{"formula": "surface-hydroxylated m-HfO2(-111) (2.3 OH_t and 2.3 OH_br per nm²)", "case": "C atom (bonded to H and 2 C) of intact adsorbed 2,2,6,6-tetramethyl-3,5-heptanedione (enol), adsorbate coverage of 0.57 per nm²", "xc": "r2SCAN+rVV10", "remark": "at best metastable, as a reacted form is lower", "internuclear distance of the carbon-hydrogen bond [angstrom]": 1.08, "shortest C-C bond distance [angstrom]": 1.37, "maximum C–C bond length [angstrom]": 1.42, "vertical offset Δz from the highest non-H atom of the pre-adsorption surface [angstrom]": 2.5}
{"formula": "hydroxylated alpha-phase Al2O3 (0001) with 15.3 × 10¹⁴ bridging OH groups per cm²", "case": "C atom (in a molecule with no bond to the surface; bonded to 2 H, N and C; one of 4 alike) of intact adsorbed Hf(NEtMe)4, adsorbate coverage of 0.73 per nm²", "xc": "r2SCAN+rVV10", "internuclear distance of the carbon-hydrogen bond [angstrom]": 1.10, "internuclear distance of the carbon-nitrogen bond [angstrom]": 1.47, "r(C-C) [angstrom]": 1.53, "vertical offset Δz from the highest non-H atom of the pre-adsorption surface [angstrom]": 3.1}
{"formula": "structurally distorted (100)-oriented cubic TaN with a bare surface", "case": "C atom (in CH3O; bonded to 3 H and O) of reacted SiMe3(OMe) (split into C3H9Si (on N) and CH3O (on Ta)), adsorbate coverage of 0.65 per nm²", "xc": "r2SCAN+rVV10", "remark": "the thin slab distorts; the surface is metastable, as it has a lower form; other products may be lower", "internuclear distance of the carbon-hydrogen bond [angstrom]": 1.10, "internuclear distance of the carbon-oxygen bond [angstrom]": 1.39, "vertical offset Δz from the highest non-H atom of the pre-adsorption surface [angstrom]": 2.3}
{"formula": "amorphous SiO2 with 4.1 OH per nm²", "case": "C atom (bonded to H, O and 2 C; one of 4 alike) of intact adsorbed Hf(OiPr)4, coverage 0.34 per nm²", "xc": "r2SCAN+rVV10", "remark": "one small patch, and a learned potential made the glass; the surface is metastable, as it has a lower form; at best metastable, as a reacted form is lower", "internuclear distance of the carbon-hydrogen bond [angstrom]": 1.10, "internuclear distance of the carbon-oxygen bond [angstrom]": 1.42, "r(C-C) [angstrom]": 1.52, "vertical offset Δz from the highest non-H atom of the pre-adsorption surface [angstrom]": 2.5}